Computed values

vacuum-separated HfO<sub>2</sub> (111) slab containing 5 cation planes and constructed from the cubic structure (space group Fm-3m), adsorbate-free, no symmetry breaking allowed by r2SCAN+rVV10 (remark: not checked against measurements; keeps its phase only while its symmetry is held) -> surface energy σ (mean of both faces) 1.34 J m⁻², energy measured from that of the bulk P21/c monoclinic structure 572.4 meV per cation, E − E<sub>min</sub> (E<sub>min</sub>: lowest energy found for this film) 30 meV per cation, absolute electrostatic potential energy difference between the vacuum regions on either side of the slab 0.00 eV
free-standing Hf<sub>0.5</sub>Zr<sub>0.5</sub>O<sub>2</sub> slab (parent phase: monoclinic P21/c, orientation: (001), cation layers: 6), alternating planes of hafnium and zirconium, 2 by 1 cell, pristine surfaces by PBEsol on r2SCAN+rVV10 geometries (remark: not checked against measurements) -> surface energy σ (mean of both faces) 1.60 J m⁻², energy measured from that of the bulk P21/c monoclinic structure 443.5 meV per cation, bulk energy difference ΔE, parent phase minus monoclinic (P21/c) phase 0.1 meV per cation, absolute electrostatic potential energy difference between the vacuum regions on either side of the slab 0.42 eV
freestanding ZrO<sub>2</sub> membrane with (010) faces and 6 cation layers, derived from the polar oIII polymorph (Pca2_1), polar axis ∥ c, surface O-to-Cl exchange (2 Cl per O) at a coverage of 1 exchanged O per 27 Å² on each face by one-shot HSE06 on r2SCAN+rVV10 orbitals and geometries (remark: not checked against measurements) -> surface energy σ (mean of both faces, relative to the crystal and free HCl and H2O at 0 K) 0.93 J m⁻², energy above the monoclinic bulk (space group P21/c), with HCl and H<sub>2</sub>O referenced to the free molecules at 0 K 320.7 meV per cation, bulk energy difference ΔE, parent phase minus monoclinic (P21/c) phase 62.4 meV per cation, formation energy of the Cl-substituted slab from the clean slab and HCl with loss of H<sub>2</sub>O, per O replaced by 2 Cl (negative if favourable) -1.375 eV, ionisation potential shift relative to the clean slab (measured from the bulk valence band maximum, averaged over the two faces) 1.26 eV